DFT results

Ba3In2As4 in C2/m by SOGGA11-X -> calculated band gap 2.02 eV
RhAsS in Pca21 by DD-RSH-CAM+SOC -> calculated band gap 1.70 eV [measured: RhAsS (phase not stated): band gap 1.2 eV]